Calculated properties

monoclinic BiSbTe$_3$ (P2/m, monoclinic), niobium substituting for antimony ($\mathrm{Nb_{Sb}}$), an ordered alloy | DD-RSH-CAM | d$_{NN}$(Nb–Te) at q = -1: 2.87 Å | distance of the Nb atom from the lattice site, charge -1: 0.14 Å